Simulation summary

DFT-LDA run on CsRbNa2SeTe in P4mm (remark: doubtful: it includes the strain energy of another functional's geometry) finished: energy relative to the composition-weighted average of Rb2Na2SeTe and Cs2Na2SeTe in their P4mm forms = 0.519 meV atom⁻¹